First-principles data

When a (11-20)-cut slab of PbTe (roughly 11 Å in thickness, outermost Pb sites occupied by Ge) is calculated with HSE06, the electron affinity χ is 4.43 eV. We ran r²SCAN on the (110) surface of Ac2Cu2O5 (space group C2/m) (7.8 Å film) and found that its electron affinity χ is 2.58 eV. We ran HSE06 on the (010) surface of SrCaHgP2 (space group Cmc21) (8.3 Å film) and found that its electron affinity χ is 1.84 eV. We ran HSE06 on the (001) facet of monoclinic InGa2AlS6 (space group C2/c) (film 9.3 angstroms in thickness) and found that its electron affinity χ is 4.54 eV. We ran LDA on the (100) surface of Pb5Se2Te3 (space group Immm) (8.9 Å film) (remark: doubtful: the cells may differ in a second way, such as a distortion that only some of them made, so their differences needn't come from the stated change) and found that its electron affinity χ is 4.07 eV. When the (001) facet of orthorhombic PbCl2 (film 5.0 angstroms in thickness) is calculated with PBEsol, the electron affinity χ is 4.92 eV. When the (001) surface of LiCaAs (space group Pnma) (3.9 Å film) is calculated with MS0, the electron affinity χ is 1.58 eV. When the (11-20) facet of rhombohedral Fr2HCl (space group R-3m) (film 14.2 angstroms in thickness) is calculated with r²SCAN, the electron affinity χ is 0.62 eV.